Simulation summary

transition-state theory on HSE06-D3(BJ)//r2SCAN+rVV10 predicts that MoO2Cl2 adsorbed on a full inhibitor layer of 2,2,6,6-tetramethyl-3,5-heptanedione (enol) (bound by Hthd + OH* → C11H19O2* + H2O; 1.8 per nm²), less one molecule per cell, on non-crystalline Al2O3 with 7.2 surface OH groups per square nanometer (lateral cell area: 1.11 nm²) (remark: not checked against measurements; one patch of a glass that a learned potential made; the slab has a lower form; with estimated vibrations) has an Arrhenius activation energy E_a,des for desorption of the intact molecule, T = 400 °C of 1.79 eV, a base-10 logarithm of the rate constant for desorption of the intact molecule in s⁻¹ at 250 °C of 0.4, a base-10 logarithm of the rate constant for desorption of the intact molecule in s⁻¹ at 400 °C of 4.3 and a base-10 logarithm of the rate constant for desorption of the intact molecule in s⁻¹ at 550 °C of 6.7.
transition-state theory on rev-vdW-DF2//r2SCAN+rVV10 gives dichlorobis(cyclopentadienyl)hafnium adsorbed on a full inhibitor layer of (dimethylamino)trimethylsilane (bound by SiMe3(NMe2) → SiC5H14N* + ½ H2; 2.0 per nm²), less one molecule per cell, on bare W(110) (1.48 nm² cell) (remark: not checked against measurements; with estimated vibrations) an Arrhenius activation energy E_a,des for desorption of the intact molecule, T = 250 °C of 1.63 eV, a base-10 logarithm of the rate constant for desorption of the intact molecule in s⁻¹ at 150 °C of -0.7, a base-10 logarithm of the rate constant for desorption of the intact molecule in s⁻¹ at 250 °C of 3.0 and a base-10 logarithm of the rate constant for desorption of the intact molecule in s⁻¹ at 350 °C of 5.5.
transition-state theory on rev-vdW-DF2//r2SCAN+rVV10 gives trichloro(propyl)silane adsorbed on amorphous Si3N4 with 4.3 NH2 and 4.3 NH per nm² (1.16 nm² cell) (remark: not checked against measurements; one patch of a glass that a learned potential made; the slab has a lower form) an Arrhenius activation energy E_a,des for desorption of the intact molecule, T = 250 °C of 0.50 eV, a base-10 logarithm of the rate constant for desorption of the intact molecule in s⁻¹ at 150 °C of 11.5 and a base-10 logarithm of the rate constant for desorption of the intact molecule in s⁻¹ at 250 °C of 12.6.
transition-state theory on r2SCAN+rVV10 gives tricarbonyl(2,3-dimethylbutadiene)ruthenium adsorbed on ruthenium (0001) surface with an ordered (2×2) oxygen adlayer in hcp hollows at 1/4 monolayer coverage (lateral cell area: 1.01 nm²) (remark: not checked against measurements) an Arrhenius activation energy E_a,des for desorption of the intact molecule, T = 250 °C of 3.70 eV, a log10 A (s⁻¹), molecular desorption, 250 °C of 21.8, a base-10 logarithm of the rate constant for desorption of the intact molecule in s⁻¹ at 150 °C of -22.3, a base-10 logarithm of the rate constant for desorption of the intact molecule in s⁻¹ at 250 °C of -13.9, a base-10 logarithm of the rate constant for desorption of the intact molecule in s⁻¹ at 350 °C of -8.2 and a base-10 logarithm of the rate constant for desorption of the intact molecule in s⁻¹ at 450 °C of -4.1.
transition-state theory on rev-vdW-DF2//r2SCAN+rVV10 predicts that trimethoxy(propyl)silane adsorbed on hydroxylated (-111) surface of monoclinic ZrO2, with 4.5 bridging OH groups per nm² (lateral cell area: 1.33 nm²) (remark: not checked against measurements; includes a rearrangement of the surface) has an Arrhenius activation energy E_a,des for desorption of the intact molecule, T = 250 °C of 1.74 eV, a base-10 logarithm of the rate constant for desorption of the intact molecule in s⁻¹ at 150 °C of 2.9, a base-10 logarithm of the rate constant for desorption of the intact molecule in s⁻¹ at 250 °C of 6.8, a base-10 logarithm of the rate constant for desorption of the intact molecule in s⁻¹ at 350 °C of 9.5 and a base-10 logarithm of the rate constant for desorption of the intact molecule in s⁻¹ at 450 °C of 11.4.
transition-state theory on ωB97M-V//r2SCAN+rVV10 gives trichloro(cyclopentadienyl)hafnium adsorbed on a full inhibitor layer of bis(dimethylamino)dimethylsilane (bound by SiMe2(NMe2)2 + H* → SiC4H12N* + C2H7N; 2.1 per nm²) on amorphous SiO2 with 4.1 OH per nm² (1.45 nm² cell) (remark: not checked against measurements; one patch of a glass that a learned potential made; the slab has a lower form; with estimated vibrations) an Arrhenius activation energy E_a,des for desorption of the intact molecule, T = 250 °C of 0.76 eV, a base-10 logarithm of the rate constant for desorption of the intact molecule in s⁻¹ at 150 °C of 8.7, a base-10 logarithm of the rate constant for desorption of the intact molecule in s⁻¹ at 250 °C of 10.5 and a base-10 logarithm of the rate constant for desorption of the intact molecule in s⁻¹ at 350 °C of 11.6.
transition-state theory on r2SCAN+rVV10 gives tetrakis(dimethylamido)hafnium adsorbed on a full inhibitor layer of acetylacetone (enol) (bound by Hacac → C5H7O2* + ½ H2; 2.4 per nm²), less one molecule per cell, on clean Pt(111) (lateral cell area: 1.67 nm²) (remark: not checked against measurements; with estimated vibrations) an Arrhenius activation energy E_a,des for desorption of the intact molecule, T = 250 °C of 1.22 eV, a log10 A (s⁻¹), molecular desorption, 250 °C of 19.1, a base-10 logarithm of the rate constant for desorption of the intact molecule in s⁻¹ at 150 °C of 4.5, a base-10 logarithm of the rate constant for desorption of the intact molecule in s⁻¹ at 250 °C of 7.3 and a base-10 logarithm of the rate constant for desorption of the intact molecule in s⁻¹ at 350 °C of 9.2.
transition-state theory on r2SCAN+rVV10 gives HfCl4 adsorbed on a full inhibitor layer of methanesulfonic acid (bound by MeSO3H → CH3SO3* + ½ H2; 5.4 per nm²), less one molecule per cell, on bare Cu(111) (1.48 nm² cell) (remark: not checked against measurements; the inhibitors move aside, over an unknown barrier; the reference layer relaxed to a lower form; with estimated vibrations) an Arrhenius activation energy E_a,des for desorption of the intact molecule, T = 250 °C of 2.15 eV, a log10 A (s⁻¹), molecular desorption, 250 °C of 16.8, a base-10 logarithm of the rate constant for desorption of the intact molecule in s⁻¹ at 150 °C of -8.8, a base-10 logarithm of the rate constant for desorption of the intact molecule in s⁻¹ at 250 °C of -3.9 and a base-10 logarithm of the rate constant for desorption of the intact molecule in s⁻¹ at 350 °C of -0.6.